DFT results

## hexagonal HfMoN₂ [P6₃/mmc, #194]
HSE results
mean atomic volume: 11.0 Å^3/atom

## triclinic Li₄Sn₃V₅O₁₆ [P1, #1]
r2SCAN+U+rVV10 results
shear modulus: 65 GPa
Young's modulus: 170 GPa